Simulation summary

compound  symmetry  system  method  3rd-order/2nd-order force ratio in percent for thermal displacements with classical statistics  4ph percentage of the scattering rate of heat-carrying modes  wave-like tunneling share of κ$_{L}$ in percent
half-Heusler ZrIrAs  -  at a temperature of 600 K  r²SCAN  18  8  1
Ba2MgP2  Cmc21  at 600 K  r²SCAN+rVV10  24  11  11
orthorhombic HfGeTe$_{4}$  Cmc2$_{1}$  at a temperature of 600 K  r²SCAN+rVV10  26  8  5
monoclinic FeNbTe$_{3}$  P2$_{1}$/m  at a temperature of 300 K  r²SCAN+rVV10  19  4  2
orthorhombic TbBS$_{3}$  Pna2$_{1}$  at a temperature of 600 K  r²SCAN  23  9  21
rhombohedral BiSiTe$_{3}$  R$\bar{3}$  at a temperature of 600 K  r²SCAN+rVV10  26  14  11
orthorhombic La$_{3}$MoO$_{7}$  P2$_{1}$2$_{1}$2$_{1}$  at a temperature of 300 K  r²SCAN+U  16  9  33
Cs3Sr2UTe6  C2/m  at 300 K  r²SCAN+rVV10  23  11  9
Ti3AlC4  Pm-3m  at 300 K  r²SCAN  11  5  1
triclinic MgGaAlTe$_{2}$Se$_{2}$  P1  at a temperature of 300 K  r²SCAN+rVV10  19  8  1
rhombohedral ZnMnSeS  R3m  at a temperature of 300 K  r²SCAN  22  16  1
Ba4SeS3  Cmmm  at 600 K  r²SCAN+rVV10  27  14  7